According to PBEsol, cubic Al [Fm-3m] (remark: not checked against measurements) has an EFP(Al) for a non-interacting vacancy and interstitial of 3.61 eV.